Computed values

non-crystalline InGaZnO4, In atom (bonded to 5 O; to 6 O without the defect; 3.76 Å from the defect) at interstitial H (charge +1; as a hydroxyl; nearest metals Ga at 2.4 Å, In at 2.6 Å, Ga at 2.8 Å, Ga at 2.9 Å and Zn at 3.0 Å) by DFT-r2SCAN (remark: such values missed their lab check, which had only other elements; a learned potential made the glass; includes a lasting rearrangement of the glass) → ¹¹⁵In quadrupolar coupling constant C_Q 146 MHz, η_Q 0.22